Simulation summary

Nb3 Ta2 Te4 (Cm, no. 8) by DFT-HSE06 -> near-Fermi-level density of states (DOS, window half-width ≈ 0.4 eV) 0.438 states/eV per atom
Al3 La1 Ni2 (P6/mmm, no. 191) by rev-vdW-DF2 -> near-Fermi-level density of states (DOS, window half-width ≈ 0.4 eV) 0.643 states/eV per atom
N1 Nb1 Ta1 (P-3m1, no. 164) by DFT (LDA) -> near-Fermi-level density of states (DOS, window half-width ≈ 0.4 eV) 0.438 states/eV per atom
LaNiBi (P63/mmc), Cd substituting for Bi, 1 in 12 by rMS-RPBEl -> near-Fermi-level density of states (DOS, window half-width ≈ 0.4 eV) 0.590 states/eV per atom
Ni4 Te6 Ti1 Zr1 (Pm, no. 6) by rev-vdW-DF2 -> near-Fermi-level density of states (DOS, window half-width ≈ 0.4 eV) 0.810 states/eV per atom, ΔE$_{mix}$ vs. P21/m TiNi$_{2}$Te$_{3}$ and P21/m ZrNi$_{2}$Te$_{3}$ 2.777 meV/atom
Au5Ag4Zn4 (P-1), neutral Au interstitial, 26-atom cell by r2SCAN+SOC (remark: doubtful: the cell, or its vacuum, may be too small for this result) -> near-Fermi-level density of states (DOS, window half-width ≈ 0.4 eV) 0.248 states/eV per atom
As1 Ga6 N3 P2 (Pm, no. 6), neutral V$_{\mathrm{Ga}}$ (site 4 of 6), 24 atoms/cell by DFT-PBEsol -> near-Fermi-level density of states (DOS, window half-width ≈ 0.4 eV) 0.173 states/eV per atom
Ca1 Pd3 Sb4 Sr2 (P-4m2, no. 115), neutral V$_{\mathrm{Sb}}$ (site 3 of 3), 30 atoms/cell by HSE03 -> near-Fermi-level density of states (DOS, window half-width ≈ 0.4 eV) 0.373 states/eV per atom
Al1 B10 Ta4 (P6/mmm, no. 191), Nb$_{\mathrm{Ta}}$ (site 1 of 2), 25% Nb doping by DFT-HSE06 -> near-Fermi-level density of states (DOS, window half-width ≈ 0.4 eV) 0.213 states/eV per atom
Mg1 Ni1 Sc1 (P4/mmm, no. 123), neutral V$_{\mathrm{Ni}}$, 24 atoms/cell by DFT-r2SCAN -> near-Fermi-level density of states (DOS, window half-width ≈ 0.4 eV) 0.638 states/eV per atom
Ba1 Mn1 S4 Y1 (P2$_{1}$/m, no. 11) by DFT-HSE06 -> near-Fermi-level density of states (DOS, window half-width ≈ 0.4 eV) 0.059 states/eV per atom, spin polarization near E$_{F}$ 98.86 %, largest atomic spin magnetic moment 3.754 μB
Ir7 Mn1 (I4/mmm, no. 139) by r2SCAN+rVV10 -> near-Fermi-level density of states (DOS, window half-width ≈ 0.4 eV) 0.880 states/eV per atom, largest atomic spin magnetic moment 3.672 μB